tetragonal V₃Ru₂Rh (P4/mmm) / DFT-r2SCAN / spin-wave stiffness coefficient 1140 meV Å² / exchange stiffness constant 20 pJ/m
orthorhombic ZrO₂ (Pca2₁), boron on the zirconium site (BZr), under the most favorable growth conditions for the defect / r2SCAN with HSE06 band edges / formation energy in the +3 charge state with the Fermi level at the valence band maximum 0.45 eV / formation energy in the +2 charge state with the Fermi level at the valence band maximum 0.97 eV
Ba2Mg3AgBi4 (P-4m2) / r2SCAN+rVV10 / N(EF) with SOC 0.23 per eV per atom
monoclinic ScPu₂Br₆ (C2/m) / r2SCAN+rVV10 shifted to the HSE06 gap / optical absorption coefficient for vertical transitions at a wavelength of 589 nm 21 per μm
triclinic Co(CO₃)(O₂) (P1) / r2SCAN+U+rVV10 / Co 3d orbital occupancy per atom 7.2 / DOS-weighted average of E − E_VBM over occupied Co 3d states -2.60 eV / C 2p orbital occupancy per atom 1.4 / DOS-weighted average of E − E_VBM over occupied C 2p states -6.50 eV / O 2p orbital occupancy per atom 4.4 / DOS-weighted average of E − E_VBM over occupied O 2p states -4.39 eV
Ti3W on amorphous SiO2 / DFT-r2SCAN (remark: a learned potential made the glass; the effective work function missed its lab check) / work of separation W_sep without relaxation 2.825 J/m²
Cu2ZnSiTeSe3 (Cm) / DFT-r2SCAN / root-mean-square displacement of silicon atoms along a at 298 K 0.089 angstrom / root-mean-square displacement of silicon atoms along b at 298 K 0.092 angstrom / root-mean-square displacement of silicon along the c axis at 298 K 0.089 angstrom / root-mean-square displacement of tellurium atoms along a at 298 K 0.092 angstrom / root-mean-square displacement of tellurium atoms along b at 298 K 0.101 angstrom / root-mean-square displacement of tellurium along the c axis at 298 K 0.098 angstrom
xenotime YbPO₄ / DFT-r2SCAN / O 2p orbital occupancy per atom 5.0 / DOS-weighted average of E − E_VBM over occupied O 2p states -2.85 eV
tetragonal SrCoCuGe₂ (I4̄m2) / r2SCAN+SOC / magnetic anisotropy constant K 0.16 MJ/m³ / magnetocrystalline anisotropy energy 0.090 meV per magnetic atom
tetragonal Cu₂MgGeTe₄ (I4̄2m) / GW (G0W0@r2SCAN) / calculated energy gap 0.9 eV
NiPt3 (P-6m2) / DFT-r2SCAN / enthalpy of formation 0.0 eV atom⁻¹
trigonal Gd₂CF₂ (P3̄m1) / r2SCAN+SOC / magnetic anisotropy constant K 0.45 MJ/m³ / magnetocrystalline anisotropy energy 0.11 meV per magnetic atom
rhombohedral CrNb₃(PO₄)₆ (R3), for T = 300 K / r2SCAN+U / 50% quantile of the κL-weighted phonon frequency distribution for a 100 nm grain size 89 cm^-1 / 90% quantile of the κL-weighted phonon frequency distribution for a 100 nm grain size 271 cm^-1
tetragonal Y₂IrO₆ (P4₂/mnm), Mössbauer hyperfine parameters of 193Ir / DFT-r2SCAN / electric quadrupole splitting at the iridium nucleus -0.74 mm/s / Vzz at the Ir nucleus -4.76 ×10²¹ V/m²
monoclinic Ba₂Ti₄O₉F₂ (C2/m), chlorine on the oxygen site (ClO), 2a site, fractional coordinates 0, 0, 0, growth limit where the defect forms most readily / r2SCAN with HSE06 band edges (remark: further charges may be stable) / formation energy in the +1 charge state with the Fermi level at the valence band maximum -1.42 eV
CsAuC2 (P4/mmm) / r2SCAN shifted to the HSE06 gap / Abbe number Vd 7.9
monoclinic Co(BF₄)F (C2/c) / r2SCAN+U / root-mean-square displacement of Co along one axis at 0 K 0.047 angstrom / root-mean-square displacement of B along one axis at 0 K 0.058 angstrom / root-mean-square displacement of F along one axis at 0 K 0.071 angstrom
tetragonal MgCr₂Ir₃ (P4/mmm) / r2SCAN+SOC / magnetic anisotropy constant K -5.13 MJ/m³ / magnetocrystalline anisotropy energy -1.4 meV per magnetic atom
orthorhombic Ba₃Sr₄O₇ (Immm), fluorine on the oxygen site (FO), on the 4j site with fractional coordinates 0.5, 0, 0.07 / r2SCAN with HSE06 band edges (remark: further charges may be stable) / charge-state transition level (+/0) referenced to the VBM 3.85 eV
monoclinic BaRuV₂O₈ (C2/m) / DFT-r2SCAN / calculated energy gap 0.2 eV
Na3Zn2PdO6 (C2/m) / DFT-HSE06 / highest O on-site moment magnitude within atom-centered spheres 0.28 Bohr magnetons
tetragonal ZnGeP₂(101)/tetragonal CuGaSe₂(101) heterointerface, coincidence cell 2 / DFT-HSE06 (remark: this method missed its lab check) / VBO (ZnGeP₂ relative to CuGaSe₂) -0.02 eV / CBO (ZnGeP₂ relative to CuGaSe₂) 0.48 eV
hexagonal Rb₃OsCl₈ (P6₃mc) / r2SCAN+rVV10 / Vzz at the Os nucleus -5.39 ×10²¹ V/m² / osmium electric field gradient (EFG) asymmetry parameter 0.00
rhombohedral NiS(112̄0) on orthorhombic RuP₂(010) / r2SCAN+rVV10 with HSE06 band edges (remark: this method failed a lab check: a barrier's change between two metals on one substrate) / ΦBn -0.07 eV / ΦBp 1.11 eV
CuMgIn4S8 (R3m) / DFT-HSE06 / calculated energy gap 0.3 eV
monoclinic AuGaBr₅ (C2/c), Mössbauer hyperfine parameters of 197Au / r2SCAN+rVV10 / electric quadrupole splitting at the gold nucleus 1.51 mm/s / Vzz at the Au nucleus 12.4 ×10²¹ V/m² / gold electric field gradient (EFG) asymmetry parameter 0.97
orthorhombic Y₂OTe₂ (Ibam) / r2SCAN+rVV10 shifted to the HSE06 gap / threshold energy for direct absorption of 10 per micrometer 2.59 eV / optical absorption coefficient for vertical transitions at a wavelength of 589 nm 6.4 per μm
orthorhombic Ba₃AlP₃ (Cmce) / HSE06+SOC / S_undoped(600 K) -250 μV K⁻¹
hexagonal Ba₃InRh₂O₉ (P6₃/mmc) / r2SCAN shifted to the HSE06 gap / no(589 nm) 2.22 / refractive index nc at 589 nm 0.27
trigonal Gd₂GeI₂ (P3̄m1) / r2SCAN+SOC / magnetic anisotropy constant K 0.11 MJ/m³ / magnetocrystalline anisotropy energy 0.060 meV per magnetic atom
cubic Sc₄Ir₇Si₆ (Im3̄m) / DFT-r2SCAN / energy of the lowest plasmon mode 19.83 eV
monoclinic NaVO₂F₂ (P2₁), hydrogen interstitial (Hᵢ), under the most favorable growth conditions for the defect / r2SCAN with HSE06 band edges (remark: further charges may be stable) / formation energy ΔEf with the Fermi level at the center of the bandgap -0.70 eV